Calculated properties

| compound | space group | case | functional | remark | surface energy [J/m2] |
|---|---|---|---|---|---|
| TaW | Cmmm | (010) surface | DFT-r2SCAN | - | 2.95 |
| TeSe4 (100) | Cc | - | r2SCAN+rVV10 | - | 0.11 |
| LaIn7Se20 (10-1) | Cm | - | r2SCAN+rVV10 | - | 0.17 |
| AgZn2AlO4 | I-42m | (213) surface | DFT-r2SCAN | may be polar | 1.23 |
| Hf14ZrReO32 (010) | P1 | - | DFT-r2SCAN | - | 1.53 |
| BaGdO2 (10-14) | R-3m | - | r2SCAN+rVV10 | - | 0.85 |
| Hf4TiC5 | I4/m | (310) surface | DFT-r2SCAN | - | 1.83 |
| MgBe2Te3 (33-1) | Cc | - | r2SCAN+rVV10 | - | 0.49 |
| Gd2GeO5 (20-1) | P2_1/c | - | DFT-r2SCAN | perhaps lowered by a distortion | 0.85 |
| Hf2ZnN | Cmcm | (021) surface | DFT-r2SCAN | - | 2.16 |
| rocksalt ZnS (331) | - | - | DFT-r2SCAN | perhaps lowered by a distortion | 0.32 |
| VMoC (01-13) | P3m1 | - | DFT-r2SCAN | - | 2.93 |
| BaAu2S2 (001) | I4_1/amd | - | r2SCAN+rVV10 | - | 0.71 |
| Cs6K7 | P63/mmc | (11-21) surface | r2SCAN+rVV10 | - | 0.13 |
| RaSc2O2 (102) | I4/mmm | - | r2SCAN+rVV10 | - | 0.80 |
| inverse Heusler Fe2CoSi (210) | - | - | DFT-r2SCAN | - | 2.51 |
| Sc3Si (101) | P4_2/n | - | DFT-r2SCAN | - | 1.31 |
| AgCdInS3 | C222 | (101) surface | r2SCAN+rVV10 | - | 0.57 |
| Ba19In9N9 (60-1) | C2/m | - | r2SCAN+rVV10 | - | 0.65 |
| Au4Sb2O5 (102) | Pnna | - | DFT-r2SCAN | - | 0.36 |
| Hf3SnC2 MAX phase (10-11) | - | - | DFT-r2SCAN | - | 2.07 |
| Mg3Ni2Ga9 (112) | Immm | ISPIN = 1 | r2SCAN+rVV10 | perhaps lowered by a distortion | 1.07 |
| Heusler Ni2ZrGa (311) | Fm-3m | ISPIN = 1 | DFT-r2SCAN | - | 1.97 |
| Cu2ZnSiTeS3 (111) | Cm | - | r2SCAN+rVV10 | - | 0.62 |
| Hf3ZrN | Cm | (111) surface | r2SCAN+rVV10 | - | 2.36 |
| Ta4W | I4/m | (121) surface | DFT-r2SCAN | - | 2.77 |
| Mg7HgZn16S24 (12-1) | Pm | - | DFT-r2SCAN | - | 0.53 |
| BaIrAl3 (010) | Imma | - | r2SCAN+rVV10 | - | 1.24 |
| Hf2Si (312) | I4/mcm | - | DFT-r2SCAN | - | 2.34 |
| Hf2Ni3Si | R-3m | (11-23) surface, no spin | DFT-r2SCAN | - | 2.14 |
| Ba3SrCa2W2O12 (211) | P1 | - | DFT-r2SCAN | - | 1.15 |
| Zn16Si16Sb31O (110) | C2 | - | DFT-r2SCAN | - | 0.57 |